Computed values

ZnS in the flat-layer P6_3/mmc-type hexagonal structure (planarity imposed), 33.3% of cation sites occupied by Mg, stress-free, Zn₃₂Mg₁₆S₄₈ SQS supercell, one configuration; DFT (PBEsol) (remark: not checked against measurements); unit-cell dimension a 4.061 angstrom; unit-cell edge c 5.508 angstrom
(Al, Nb) co-doped Ruddlesden-Popper Sr₅Ti₄O₁₃ (1 Al and 1 Nb on Ti sites per 2 formula units), lowest-energy configuration found, zero stress, SG C2, ideal RP-cell axes a ≤ b; r2SCAN+rVV10 (remark: not checked against measurements); length of lattice vector a 3.888 angstrom; lattice constant b 3.888 angstrom; cell parameter along the c axis 35.929 angstrom; formula-unit volume 271.59 Å3; average bond angle at anions shared by neighboring octahedra 178.0 degrees
perovskite-phase BaZrO₃ with 2 aluminum substituted for zirconium and 1 oxygen vacancy for every 8 formula units, minimum-energy configuration among those tried, full stress relaxation, space group 38, pseudocubic axes a ≤ b ≤ c; DFT (PBEsol) (remark: not checked against measurements); length of lattice vector a 4.093 angstrom; lattice constant b 4.093 angstrom; cell parameter along the c axis 4.164 angstrom; formula-unit volume 69.77 Å3; average bond angle at anions shared by neighboring octahedra 170.1 degrees
(Mg, Sn) co-doped layered hexagonal GaN with 25% Mg and 25% Sn on the cation sites, layers held flat, stress-free, Ga₂₄Mg₁₂Sn₁₂N₄₈ SQS supercell, one configuration; DFT-LDA (remark: not checked against measurements); unit-cell dimension a 3.454 angstrom; unit-cell edge c 4.582 angstrom
rock-salt MgO with 2 Sc for Mg and 2 N for O in 16 formula units, lowest arrangement found, stress-free, space group Fmmm, pseudocubic axes a ≤ b ≤ c; DFT (PBEsol) (remark: not checked against measurements); length of lattice vector a 4.251 angstrom; lattice constant b 4.267 angstrom; cell parameter along the c axis 4.267 angstrom; formula-unit volume 19.35 Å3; maximum absolute deviation of the lattice angles α, β, γ from 90° 0.2 degrees
zinc-blende-type ZnO alloyed with Na and B at cation fractions of 16.7% and 16.7%, respectively, stress-free, Zn₃₂Na₈B₈O₄₈ SQS supercell, one configuration; DFT-LDA (remark: not checked against measurements); unit-cell dimension a 4.427 angstrom
layered hexagonal (held flat) AlN with Zn on 16.7% of the cation sites and Zr on 16.7% of the cation sites, clamped to the wurtzite phase's (0001) plane at -3% biaxial strain, one quasi-random Al32Zn8Zr8N48 cell; r2SCAN+rVV10 (remark: not checked against measurements); unit-cell dimension a 3.124 angstrom; unit-cell edge c 5.014 angstrom
(Zn, Ti) co-doped layered hexagonal GaN with 8.33% Zn and 8.33% Ti on the cation sites, layers held flat, Ga₄₀Zn₄Ti₄N₄₈ SQS supercell, one configuration, coherent with wurtzite (0001) at -2% biaxial strain; DFT (PBEsol) (remark: not checked against measurements); unit-cell dimension a 3.135 angstrom; unit-cell edge c 5.178 angstrom
cubic rocksalt (B1) AlN with beryllium and germanium substituting 25% and 25% of the cations, respectively, stress-free, Al₂₄Be₁₂Ge₁₂N₄₈ SQS supercell, one configuration; r2SCAN+rVV10 (remark: not checked against measurements); unit-cell dimension a 4.048 angstrom
layered hexagonal phase of Zn₀.₆₇Mg₀.₃₃O with hafnium on 4.17% of the cation sites and a compensating cation-vacancy concentration of 4.17% of those sites, constrained to stay flat, stress-free, Zn₂₈Mg₁₆Hf₂O₄₈ SQS supercell, one configuration; r2SCAN+rVV10 (remark: not checked against measurements); unit-cell dimension a 3.448 angstrom; unit-cell edge c 4.368 angstrom
AlN in the flat-layer P6_3/mmc-type hexagonal structure (planarity imposed), 4.17% of cation sites occupied by Nd, stress-free, Al₄₆Nd₂N₄₈ SQS supercell, one configuration; r2SCAN+rVV10 (remark: not checked against measurements); unit-cell dimension a 3.323 angstrom; unit-cell edge c 4.228 angstrom
polar o-HfO₂ co-doped on the cation sublattice with Sr (3.12%) and Mo (3.12%), stress-free, Hf₃₀SrMoO₆₄ SQS supercell, one configuration; r2SCAN meta-GGA (remark: not checked against measurements); unit-cell dimension a 5.266 angstrom; b 5.045 angstrom; unit-cell edge c 5.077 angstrom
planar-constrained layered hexagonal phase of AlN with yttrium occupying entire c-axis columns at a cation fraction of 16.7%, Al₄₀Y₈N₄₈ cell at its equilibrium lattice parameters; DFT (PBEsol) (remark: not checked against measurements); unit-cell dimension a 3.387 angstrom; unit-cell edge c 4.436 angstrom
CaTiO₃/CaHfO₃ superlattice (perovskite structure, (111) orientation), 3/1 cation-layer stacking, stress-free, P21/c symmetry, apc ≤ bpc ≤ cpc; DFT (PBEsol) (remark: not checked against measurements); length of lattice vector a 3.839 angstrom; lattice constant b 3.854 angstrom; cell parameter along the c axis 3.854 angstrom; formula-unit volume 57.01 Å3; average bond angle at anions shared by neighboring octahedra 151.5 degrees; maximum absolute deviation of the lattice angles α, β, γ from 90° 1.3 degrees
w-ZnO:Mn with Mn at 33.3% of cation sites, stress-free, Zn₃₂Mn₁₆O₄₈ SQS supercell, one configuration; HSE06 hybrid DFT (remark: not checked against measurements; an electronic state is unsure); unit-cell dimension a 3.300 angstrom; unit-cell edge c 5.276 angstrom
(Ca, Zr) co-doped layered hexagonal AlN with 16.7% Ca and 16.7% Zr on the cation sites, layers held flat, Al₃₂Ca₈Zr₈N₄₈ SQS supercell, one configuration, coherent with wurtzite (0001) at +2% biaxial strain; DFT-LDA (remark: not checked against measurements); unit-cell dimension a 3.351 angstrom; unit-cell edge c 4.490 angstrom
polar o-phase ZrO₂ (Pca2_1) doped with Mg on 3.12% of cation sites, with 1.56% of the O sites vacant for charge compensation and a further 1.56% vacant uncompensated, stress-free, Zr₃₁MgO₆₂ SQS supercell, one configuration; DFT (PBEsol) (remark: not checked against measurements); unit-cell dimension a 5.242 angstrom; b 5.045 angstrom; unit-cell edge c 5.075 angstrom
layered hexagonal (held flat) AlN with Li on 12.5% of the cation sites and V on 12.5% of the cation sites, stress-free, one quasi-random Al36Li6V6N48 cell; DFT (PBEsol) (remark: not checked against measurements); unit-cell dimension a 3.315 angstrom; unit-cell edge c 4.159 angstrom
In-doped rocksalt Zn₀.₆₇Mg₀.₃₃O with In on 8.33% of cation sites and charge-compensating cation vacancies on 4.17%, stress-free, Zn₂₆Mg₁₆In₄O₄₈ SQS supercell, one configuration; DFT-LDA (remark: not checked against measurements); unit-cell dimension a 4.230 angstrom
rock salt Zn0.67Mg0.33O with S on 8.33% of the anion sites, stress-free, Zn₃₂Mg₁₆O₄₄S₄ SQS supercell, one configuration; DFT (PBEsol) (remark: not checked against measurements); unit-cell dimension a 4.331 angstrom
perovskite SrHfO₃ with 1 Bi and 1 K for Sr per 8 formula units, configuration: lowest-energy found, stress: none, space group: Pm, axes: pseudocubic (a ≤ b ≤ c); DFT-LDA (remark: not checked against measurements); length of lattice vector a 4.027 angstrom; lattice constant b 4.037 angstrom; cell parameter along the c axis 4.044 angstrom; formula-unit volume 65.74 Å3; average bond angle at anions shared by neighboring octahedra 155.3 degrees; maximum absolute deviation of the lattice angles α, β, γ from 90° 0.6 degrees
(Mg, Si) co-doped layered hexagonal AlN with 8.33% Mg and 8.33% Si on the cation sites, layers held flat, Al₄₀Mg₄Si₄N₄₈ SQS supercell, one configuration, coherent with wurtzite (0001) at +3% biaxial strain; r2SCAN+rVV10 (remark: not checked against measurements); unit-cell dimension a 3.202 angstrom; unit-cell edge c 4.251 angstrom
(Zn, Sn) co-doped layered hexagonal GaN with 12.5% Zn and 12.5% Sn on the cation sites, layers held flat, stress-free, Ga₃₆Zn₆Sn₆N₄₈ SQS supercell, one configuration; r2SCAN meta-GGA (remark: not checked against measurements); unit-cell dimension a 3.352 angstrom; unit-cell edge c 4.819 angstrom
wurtzite ZnO with Co on 4.17% of the cation sites, stress-free, one quasi-random Zn46Co2O48 cell; DFT-LDA (remark: not checked against measurements); unit-cell dimension a 3.186 angstrom; unit-cell edge c 5.153 angstrom
layered hexagonal (held flat) GaN with Sr on 4.17% of the cation sites and Si on 4.17% of the cation sites, stress-free, one quasi-random Ga44Sr2Si2N48 cell; r2SCAN+rVV10 (remark: not checked against measurements); unit-cell dimension a 3.333 angstrom; unit-cell edge c 4.695 angstrom
cubic rocksalt (B1) AlN with gallium and yttrium substituting 12.5% and 12.5% of the cations, respectively, stress-free, Al₃₆Ga₆Y₆N₄₈ SQS supercell, one configuration; DFT-LDA (remark: not checked against measurements); unit-cell dimension a 4.171 angstrom
TiB₂ (titanium diboride) [P6/mmm], isostructural with AlB₂; r2SCAN meta-GGA; length of lattice vector a 3.025 angstrom; unit-cell edge length c 3.223 angstrom [lab value: a = 3.028, c = 3.228 Å]
rutile-phase TiO₂ containing 2 Ga in place of Ti and 1 vacant O site per 8 formula units, film orientation: (101), in-plane lattice: clamped to RuO₂, space group: P1, configuration: lowest in energy found, axes: ideal rutile cell; r2SCAN+rVV10 (remark: not checked against measurements; for one orientation of the dopants; the film keeps a shear from its dopants' order); length of lattice vector a 4.600 angstrom; lattice constant b 4.467 angstrom; cell parameter along the c axis 2.988 angstrom
w-ZnO:Co with Co at 25% of cation sites, stress-free, Zn₃₆Co₁₂O₄₈ SQS supercell, one configuration; r2SCAN meta-GGA (remark: not checked against measurements; an electronic state is unsure); unit-cell dimension a 3.236 angstrom; unit-cell edge c 5.210 angstrom
Nd-doped rutile TiO₂ with 1 Nd replacing Ti and 1 interstitial H per 16 formula units, stress-free P1 cell, most stable atomic arrangement found, axes from the ideal rutile unit cell (a ≤ b); DFT-LDA (remark: not checked against measurements; the rutile cell is partly reconstructed; the rutile cell can't hold a distortion that may lower it); length of lattice vector a 4.539 angstrom; lattice constant b 4.631 angstrom; cell parameter along the c axis 2.976 angstrom; formula-unit volume 31.27 Å3; maximum absolute deviation of the lattice angles α, β, γ from 90° 0.8 degrees
perovskite SrZrO3 with 1 Bi for Sr and 1 Li for Sr in 8 formula units, lowest arrangement found, stress-free, space group Pm, pseudocubic axes a ≤ b ≤ c; DFT (PBEsol) (remark: not checked against measurements); length of lattice vector a 4.062 angstrom; lattice constant b 4.076 angstrom; cell parameter along the c axis 4.081 angstrom; formula-unit volume 67.57 Å3; average bond angle at anions shared by neighboring octahedra 152.4 degrees; maximum absolute deviation of the lattice angles α, β, γ from 90° 0.9 degrees
CaO (quicklime) [Fm-3m]; DFT (PBEsol); length of lattice vector a 4.764 angstrom